DFT results

1. monoclinic zirconia, Zn<sub>Zr</sub>, charge -2, no free-carrier scattering, averaged over directions: PBEsol (partly with r2SCAN force constants) + T-matrix and Boltzmann transport (remark: the same calculation in r2SCAN missed its lab check on dopants that give free carriers; the defect's scattering is probably a little low; the host's anharmonic force constants fit less well than usual) lattice contribution to the thermal conductivity at 300 K with 1 × 10¹⁷ defects per cm³ 10.7 W/m-K, lattice thermal conductivity (LTC) with 1 × 10^18 defects/cm^3 at T = 300 K 10.7 W/m-K, lattice thermal conductivity at 300 K for a defect concentration of 1 × 10¹⁹ cm⁻³ 10.4 W/m-K, phonon thermal conductivity at 300 K and a defect density of 1 × 10²⁰ cm⁻³ 8.41 W/m-K, 300 K lattice thermal conductivity at a defect density of 1E21 cm-3 4.51 W/m-K
2. isolated neutral Mg–Ga diatomic system, lowest electronic state found, relative to the separate atoms: scalar-relativistic r2SCAN (remark: not checked against measurements) interaction energy ΔE<sub>int</sub> at 0.2 Å 7113.8 eV, interaction energy ΔE<sub>int</sub> at 0.25 Å 4517.8 eV, interaction energy ΔE<sub>int</sub> at 0.3 Å 2955.5 eV, interaction energy ΔE<sub>int</sub> at 0.35 Å 2003.2 eV, interaction energy ΔE<sub>int</sub> at 0.4 Å 1399.6 eV, interaction energy ΔE<sub>int</sub> at 0.45 Å 1005.2 eV
3. Rh<sub>3</sub>Te<sub>2</sub> (Cmcm), r2SCAN structure, axes a < c < b: HSE06 ballistic conductance per unit area across the (111) plane 0.566 ×10¹⁵ S/m²
4. t-Hf<sub>0.5</sub>Zr<sub>0.5</sub>O<sub>2</sub> (110) slab in vacuum (P42/nmc, 6 cation layers), indexed on a 3.6 × 3.6 × 5.2 Å cell, Hf and Zr in alternate planes, at -3% biaxial strain, bare: PBEsol on r2SCAN+rVV10 geometries (remark: not checked against measurements) energy of the bulk counterpart under the same strain above the strain-free bulk P21/c phase 184.4 meV per cation